Calculated properties

r2SCAN+D3(BJ) gives ordered SbSeBr₀.₂₅Cl₀.₇₅ in P3m1, no. 156 (-3.6% uniaxial deformation along [11̄00]) (remark: doubtful) a mean distance to the nearest neighbour of 2.731 Å, a shortest distance from Sb to its first shell of neighbours of 2.671 Å, a longest distance from Sb to its first shell of neighbours of 3.055 Å and a mean transverse strain of 1.616 %.